[GGA-PBEsol] NbMoN (P4/nmm): volume = 12.2 Å³/atom
[GGA-PBEsol] InAsS3, silicon substituting for arsenic (Si_As) in a sheet, 1 in 4 (remark: doubtful): net spin moment of the cell = 0.333 μB, largest spin moment on one atom = 0.050 μB
[r²SCAN+rVV10] PtFe3 (Pm-3n, no. 223), neutral vacancy on the iron sublattice (V_Fe), 32-atom cell, Fe-rich: formation energy = 1.83 eV
[GGA-PBEsol] K2PbSn2Se4 (C2/m): elastic Debye temperature = 160.2 K
[r²SCAN+rVV10] Al2Cu5V (Pmmm, no. 47), neutral vacancy on the vanadium sublattice (v_V), 32-atom cell: density of states within about 0.4 eV of the Fermi level = 0.341 states/eV per atom, spin polarisation near the Fermi level = 5.76 %, net spin moment of the cell = 2.663 μB, largest spin moment on one atom = 2.115 μB
[DFT-LDA] Zn2MgN2 (P-3m1, no. 164), (11-20) facet, 9.9 Å film (remark: doubtful: it includes the strain energy of another functional's geometry): surface energy = 1.81 J/m2
[optB88-vdW] Ir8Mo23La (I-4m2, no. 119) (remark: doubtful: the cell's symmetry or starting geometry may have kept it from a lower structure): density of states within about 0.4 eV of the Fermi level = 1.138 states/eV per atom
[r²SCAN] AuAsTe (C2/m, no. 12), (100) facet, 11.8 Å film: density of states within about 0.2 eV of the Fermi level = 0.429 states/eV per atom